First-principles data

Calculations on VSn2Se6 [R-3] with PBEsol+DMFT (remark: not the ground state) yield a largest lasting moment of a d shell in the paramagnet of 0.652 μB, a largest instantaneous moment of a d shell of 1.941 μB and a mass enhancement of the quasiparticles of 1.339.
Calculations on the (110) Hf3Pd5 surface [No. 123] (7.2 Å thick) with WC (remark: doubtful: it includes the strain energy of another functional's geometry) yield a surface energy of 1.8 J/m2.
Calculations on the (010) Ta2Ni2GeSi surface [No. 26] (14.1 Å thick) with BEEF-vdW yield a work function of 4.4 eV.
With GGA-PBEsol, we obtain for the (110) MgRhCoSi surface [No. 216] (4.1 Å thick) a surface energy of 1.5 J/m2.
With SevenNet-l3i5 (machine-learned potential), we obtain for NiIr2Si2 [No. 12] a bulk modulus of 201 GPa.
Calculations on ZrTaNi4 [F-43m] with GGA-PBEsol yield an energy of formation of -0.3 eV/atom.
With GGA-PBEsol, we obtain for CrPt3 [No. 194] an energy of formation of -0.2 eV/atom.
With r²SCAN, we obtain for the (001) surface of Mg5Pt6In [Immm] (12.5 Å film) a work function of 4.2 eV.